Simulation summary

| crystal | space group | case | method | remark | upper limit of the stable charge-state range [e] | q_min (lowest stable charge state) [e] |
|---|---|---|---|---|---|---|
| GaAl7N8 | Cm, monoclinic | Ca on the Ga site (Ca_Ga), alloy with an ordered atomic arrangement | r2SCAN with HSE06 band edges | a further charge may be stable; this method missed its lab check | 0.00 | -1 |